Within r2SCAN+SOC, the (010) surface of Ba4Sr3Ca2 (C2/m) (13.3 Å film) is found to have a N(E) within ~0.2 eV of EF of 1.472 states/eV per atom.

Within PBEsol, Lu2Ni2In(1 0 0) (P4/mbm) (10.8 Å film) (remark: doubtful) is found to have a N(E) within ~0.2 eV of EF of 0.663 states/eV per atom.